Computed values

ThCu2P2 in P-3m1 was studied in r²SCAN+SOC, where its VB spin splitting equals 0.00 meV, its spin-splitting parameter α of the valence band equals 0.00 eV Å, its spin splitting ΔCB equals 0.00 meV and its conduction band spin splitting parameter αc equals 0.00 eV Å. Cs3Pr2HoSe6 in C2/m, #12 was studied in r²SCAN+rVV10, where its energy separation ΔE to the next valence band equals 0.00 eV.